- NiMn$_3$O$_8$·4H$_2$O (001) (No. 2): HSE06, as a correction to r2SCAN+rVV10 HSE06 ionisation potential (IP) 8.86 eV, EA (HSE06, most stable surface) 6.52 eV
- TaScMg$_2$O$_6$ (11$\bar{2}$0) (No. 146), against: GaAs: HSE06, as a correction to r2SCAN HSE06 ionisation potential (IP) 8.15 eV, electron affinity χ calculated with HSE06 2.04 eV
- Li2VF6 (P42/mnm), (110) surface: HSE06, as a correction to r2SCAN+rVV10 HSE06 ionisation potential (IP) 9.22 eV, EA (HSE06, most stable surface) 5.78 eV
- WCuCsS$_4$ (100) (No. 82), against: water: HSE06, as a correction to r2SCAN+rVV10 HSE06 ionisation potential (IP) 6.20 eV, electron affinity χ calculated with HSE06 3.54 eV